Calculated properties

At the GGA-PBEsol level, randomly distributed substitutional Pd on Ni sites in nickel monosilicide (space group No. 62) (24% of Ni sites, equivalent to 12.0 per 100 total lattice sites) shows a closest Pd···Pd contact of 2.72 angstrom, a shortest Pd–Ni distance of 2.65 angstrom, a shortest Pd–Si distance of 2.32 angstrom, a closest Ni···Ni contact of 2.62 angstrom, a shortest Ni–Si distance of 2.21 angstrom and a closest Si···Si contact of 2.54 angstrom.